First-principles data

Crystal; Space group; System; Functional; Remark; Result
amorphous oxide of In and Ga in the atomic ratio 1:1; -; In atom (bonded to 5 O at 2.06 to 2.27 Å), defect-free, quenched sample 4; LAK on r²SCAN geometries; "such values missed their lab check, which had only other elements; a learned potential made the glass; the sign means little, as η is near 1"; quadrupole coupling C_Q of ¹¹⁵In 133 MHz
amorphous oxide with a metal composition of In:Ga:Zn = 3:1:1; -; "Ga atom (bonded to 4 O; 3.38 Å from the defect) at interstitial H (charge +1; as a hydroxyl; nearest metals In at 2.4 Å, In at 2.8 Å, Zn at 2.8 Å, In at 2.8 Å and In at 2.9 Å)"; LAK on r²SCAN geometries; "such values missed their lab check; a learned potential made the glass"; quadrupole coupling C_Q of ⁷¹Ga 23.1 MHz
gas-phase reaction Cd(OtBu)2 → Cd(OtBu) + OtBu; -; -; a collision-limit estimate on ωB97M-V//PBE0-D3(BJ); not checked against measurements; "log10 of an upper bound on the high-pressure rate constant in s⁻¹ (200 °C) -12.9; log10 of an upper bound on the high-pressure rate constant in s⁻¹ (300 °C) -7.2; log10 of an upper bound on the high-pressure rate constant in s⁻¹ (400 °C) -3.1"
dried amorphous SiO₂ with strained, exposed Si sites and 1.4 free OH/nm²; -; "band of the Si-O stretch of O bonded to Hf and Si (mixed with the Hf-O stretch of O bonded to Hf and Si; one mode per cell) at the reacting site after the step O-H* + HfCl4 → O-HfCl3* + HCl, 1.5 nm² cell"; r²SCAN+rVV10; "such values missed their lab check in r2SCAN+rVV10; one small patch, and a learned potential made the glass; the product may have lower forms"; harmonic wavenumber 1027 cm-1
slab model of the tetragonal ZrO₂ (001) surface (P42/nmc, free-standing, 3 cation layers); -; indexed on a 3.6 × 3.6 × 5.2 Å cell, bare; HSE06 on r²SCAN+rVV10 geometries; "not checked against measurements; the k-mesh can miss a band edge"; electron affinity (from the bulk band edge, mean of both faces) 2.92 eV
a-InGaZnO₄ (low density, 5.24 g/cc); -; "Ga atom (neighbours O at 1.81, 1.84, 1.85 and 1.88 Å; nearest metal Ga at 3.04 Å; 4.34 Å from the defect) at an O vacancy (charge +1; the missing O was bonded to 2 Ga and 1 Zn; nearest metals Ga at 1.7 Å, Ga at 1.8 Å, Zn at 3.3 Å, Ga at 3.9 Å and In at 3.9 Å)"; r²SCAN; "a learned potential made the glass; this form is never the stable one in HSE06"; "net s spin on the atom (in its PAW sphere) 0.005 electrons; net p spin on the atom (in its PAW sphere) 0.004 electrons; net d spin on the atom (in its PAW sphere) 0.001 electrons"
an O vacancy near the interface of SiO2 on GaN(1-100); -; 3.5 Å into the amorphous SiO2 from interface 2, at a site bonded to 2 Si; TASK; "one site in one model; shallow levels aren't counted"; "stable charge with the Fermi level at the VBM of GaN 2 e; stable charge with the Fermi level at the CBM of GaN 0.00 e"
F transfer from Al(N(CH₃)₂)2F* to the Al/Rh-terminated RhAl(110) surface to give Al(N(CH₃)₂)2* and F*; -; -; harmonic transition-state theory on RPBE//rev-vdW-DF2; -; "log10 of the forward rate constant in s⁻¹ (200 °C) 6.2; log10 of the forward rate constant in s⁻¹ (300 °C) 7.6; log10 of the forward rate constant in s⁻¹ (400 °C) 8.5; log10 of the backward rate constant in s⁻¹ (300 °C, per site at unit coverages) 12.6; log10 of the reaction probability per collision from the gas (300 °C) -2.2"
polar dissociation of an isolated BiOF molecule to BiO⁺ and F⁻ by electron impact; -; -; ωB97M-V//ωB97X-D3(BJ); not checked against measurements; thermochemical threshold energy at 0 K 8.81 eV
hydroxylated monoclinic HfO2(-111), with 2.3 terminal OH and 2.3 bridging OH per nm²; -; intact adsorbed ClF3, coverage 0.76 per nm²; r²SCAN on r²SCAN+rVV10 geometries; "partly dissociated, with a bond stretched by over 18%; at best metastable, as a reacted form is lower"; shift of the vacuum level by the adsorbate (relative to the adsorbate-free surface) 0.49 eV
pristine NiAl (110) facet; -; "surface Al atom (bonded to 6 Ni and 4 Al, and to F of the adsorbate; 0.1 Å above the adsorbate-free surface's top heavy atom) beside intact adsorbed SiMe3F, coverage 1.08 per nm²"; RPBE ΔSCF on r²SCAN+rVV10 geometries; "its lab check passed, but had no case like this; its calibration, in a metal, may not carry over"; core-level Al 2p3/2 binding energy (from the Fermi level, calibrated to one measured line) 72.90 eV
a-MoO₃ with 4.1 OH/nm² (Mo native oxide model); -; "reaction O-H* + Ru(tmm)(CO)3 → O-Ru(CO)3(tmm·H)* (Ru(tmm)(CO)3 = tricarbonyl(trimethylenemethane)ruthenium) at a full inhibitor layer of (dimethylamino)trimethylsilane (bound by SiMe3(NMe2) + H* → SiC3H9* + C2H7N; 2.7 per nm²), 1.46 nm² cell, gas at 10 Pa"; transition-state theory on optB88-vdW//r²SCAN+rVV10; "not checked against measurements; a higher saddle may lie on the way; a surface atom is drawn up, over an unknown barrier; an unconfirmed saddle; one patch of a glass that a learned potential made; with estimated vibrations"; "Arrhenius activation energy of the reaction from the adsorbed state (250 °C) 1.48 eV; log10 of the rate constant of the reaction from the adsorbed state in s⁻¹ (250 °C) -1.1; log10 of the reverse rate constant in s⁻¹ (250 °C) 3.5; log10 of the forward rate per site in s⁻¹, ignoring the reverse reaction (250 °C) -8.9"
reaction Al(CH3CH(CH2)CH3)I* → AlI* + CH3CH(CH2)CH3* on Al-terminated θ-CuAl2(001); -; -; r²SCAN+rVV10//rev-vdW-DF2; the same calculation in rev-vdW-DF2 missed its lab check; activation barrier from the adsorbed reactant 0.68 eV
the reaction Ru(C2H4)Cl3* → RuCl3* + C2H4* on Ru(0001); -; -; rev-vdW-DF2; further bonds break past the saddle; "Ru-C distance in the transition state (breaking bond) 2.83 Å; magnitude of the transition state's imaginary frequency (rigid slab) 131 cm-1; net Bader charge on the adsorbate in the transition state -1.19 e; zero-point correction to the forward barrier -0.04 eV"
SiH₂I₂* → SiH₂I* + I* on the Si/Ti-terminated C54-TiSi₂(131) surface (lattice parameters a < b < c); -; -; harmonic transition-state theory on optB88-vdW//rev-vdW-DF2; "the same calculation in rev-vdW-DF2 missed its lab check on barriers; it probably has a faster way to split"; "log10 of the backward rate constant in s⁻¹ (300 °C, per site at unit coverages) 1.7; log10 of the reaction probability per collision from the gas (300 °C) 0.0"
SiCl₃CH₂CHCH₂* → CH₂CHCH₂* + SiCl₃* on Ni-terminated δ-Ni₂Si(100) (lattice parameters b < a < c); -; -; harmonic transition-state theory on RPBE//rev-vdW-DF2; -; "log10 of the forward rate constant in s⁻¹ (200 °C) -3.2; log10 of the forward rate constant in s⁻¹ (300 °C) -0.3; log10 of the forward rate constant in s⁻¹ (400 °C) 1.8; log10 of the backward rate constant in s⁻¹ (300 °C, per site at unit coverages) -6.5; log10 of the reaction probability per collision from the gas (300 °C) -16.2"
AlMe2Cl adsorbed on bare InP(110); -; coverage 0.68 per nm², intact; ωB97M-V//r²SCAN+rVV10; the same calculation in r2SCAN+rVV10 missed its lab check; adsorption energy (against half a free [AlMe2Cl]2 molecule) -1.19 eV
Si-O bond breaking by H2O, with assistance from H₃PO₄, in the water-solvated Si(OSiH₃)₃-OH cluster model of SiO₂; -; 3 further explicit waters, etchant at 1 mol/L, associative path; ωB97M-V/SMD//B3LYP-D4; "this method missed its lab check; the change with temperature is unreliable"; "Gibbs energy barrier at 80 °C (largest rise from the reactants or any minimum reached first) 92.2 kJ/mol; log10 of the Eyring rate per bond in s⁻¹ (80 °C, 1 mol/L of etchant) -0.8; Gibbs energy barrier at 160 °C (largest rise from the reactants or any minimum reached first) 110.9 kJ/mol; log10 of the Eyring rate per bond in s⁻¹ (160 °C, 1 mol/L of etchant) -0.4"
GaN; P6₃mc; wurtzite structure, in biaxial tension in (11-20), equal strains in the plane, free along its normal; r²SCAN; "not checked against measurements; approximate; only a few wavevectors were tested"; "true stress at the first instability (an elastic one) 33.7 GPa; engineering biaxial strain at the first instability 12.9 %"
aqueous half-reaction [VOCl2(OH)(H2O)2] + e⁻ ⇌ [VOCl2(OH)(H2O)]⁻ + H2O; -; -; r²SCAN-D4/SMD//B3LYP-D4 with no outer waters and a literature proton hydration energy; "the same calculation in ωB97M-V/SMD missed its lab check; the method's mean absolute error on like measurements is 0.26 V"; standard reduction potential vs SHE 0.57 V
amorphous oxide of Ga and Zn in the atomic ratio 1:2; -; "Ga atom (bonded to 4 O; 3.91 Å from the defect) at an O vacancy (charge +2; the missing O was bonded to 2 Ga and 2 Zn; nearest metals Ga at 2.1 Å, Zn at 2.4 Å, Zn at 2.8 Å, Ga at 3.0 Å and Zn at 3.4 Å)"; r²SCAN; "not checked against measurements; a learned potential made the glass; includes a lasting rearrangement of the glass; without the cell's charged background, about 0.2 eV higher per unit of positive charge; with the core hole its sign may differ"; "initial-state Ga 1s binding-energy shift (relative to its element's mean in the defect-free film) 0.47 eV; initial-state Ga 1s binding-energy shift (relative to the same atom without the defect) 0.13 eV"
bare AlN(10-10); -; "surface Al atom (bonded to 3 N, and to Cl of the adsorbate; 0.1 Å above the adsorbate-free surface's top heavy atom) beside reacted MoO2Cl2 (split into ClMoO2 (on Al and N) and Cl (on Al)), coverage 1.08 per nm²"; HSE06 ΔSCF on r²SCAN+rVV10 geometries; "its lab check passed, but had no case like this; other products may be lower"; core-level Al 2p3/2 binding-energy shift (relative to the substrate's own line) -0.05 eV
pristine (110) facet of Mo; -; ordered monolayer of the phosphonic acid C18H39O3P (R-PO(OH)2 → RPO3H* + ½ H2, R = octadecyl), 4.09 molecules per nm², 2 per cell; r²SCAN+rVV10 on rev-vdW-DF2 geometries; not checked against measurements; "reaction energy per molecule (from the uncoated surface and the gas, negative if favourable) -4.44 eV; work function of the uncoated surface 4.77 eV"
cubic In₂O₃; -; Zr substitutional on In (Zr(In)), on the 24d site with 6 O neighbours at a mean 2.19 Å; DD-RSH-CAM; "a further charge may be stable; this method missed its lab check"; "highest stable charge 1 e; lowest stable charge 0.00 e"
the gas-phase dissociative electron attachment e⁻ + RuMeF → RuMe + F⁻; -; -; PBE0-D3(BJ)//ωB97X-D3(BJ); not checked against measurements; thermochemical threshold energy at 0 K 1.27 eV
polar orthorhombic (Pca21) HfO2 with Ce on 6.25% of the cation sites; -; (001) film at +1% biaxial strain, one quasi-random Hf30Ce2O64 cell, single domain, axis 1 the long one and 3 along the polarization as counted from fluorite; r²SCAN+rVV10; not checked against measurements; piezoelectric constant d33,f of a clamped film (along its normal) -4.75 pm/V
cubic BAs; F-43m; Sb on B's site, charge +1, 1 unpaired electron; r²SCAN; -; displacement of Sb from the lattice site 0.06 Å
the gas-phase reaction AsMe2(OMe) → AsMe2 + OMe; -; -; PBE0-D3(BJ); not checked against measurements; "bond dissociation enthalpy at 298 K 280.7 kJ/mol; reaction entropy at 298 K and 1 bar 162 J/(mol K)"
clean Si-Co-Si trilayer-terminated CoSi₂(111); -; "surface Si atom (bonded to 2 Co, and to N of the adsorbate; 0.1 Å above the adsorbate-free surface's top heavy atom; one of 2 alike) beside adsorbed atomic N, coverage 0.91 per nm²"; r²SCAN+rVV10; a bond of the surface opens; "shortest bond length Si-Co 2.25 Å; longest bond length Si-Co 2.29 Å; bond length Si-N (to the adsorbate) 1.79 Å"
SiO₂ on biaxially strained Si₀.₇₅Ge₀.₂₅(001) (in-plane lattice constant of Si); -; Si dangling bond (backed by two Si and one Ge, a model of the Pb1 centre) near the interface, 1.0 Å into the Si0.75Ge0.25 from interface 1, total charge 0, reaction: Si• + HCl → Si-Cl + H; HISS + transition-state theory with a kT/h prefactor; "one path at one site in one model; a route with other bond changes is lower; not checked against measurements"; "log10 of the zero-point-corrected forward rate per second (at 125 °C) -6.9; log10 of the zero-point-corrected forward rate per second (at 400 °C) 1.4; log10 of the zero-point-corrected reverse rate per second (at 125 °C) 6.2; log10 of the zero-point-corrected reverse rate per second (at 400 °C) 9.2"
an adlayer of N(CH3)2 on Al-terminated Al3Ta(110); -; 1.4 nm² cell; rev-vdW-DF2; lies above a mixture of thinner and denser layers in rev-vdW-DF2; work function (5.0 per nm²) 3.33 eV
clean Si(001) 2×1; -; "reaction SiH3Cl(g) → SiH2Cl* + H* (dissociative adsorption; SiH2Cl goes to the Ge atom and H to the Si atom) at neighbouring atoms of two dimers in one row (bare Si and bare Ge), 2.36 nm² cell"; r²SCAN+rVV10; -; "zero-point correction to the activation barrier (from the adsorbed state) -0.05 eV; zero-point correction to the transition-state energy (relative to the separated reactants) -0.03 eV; zero-point correction to the adsorption energy before reaction 0.02 eV"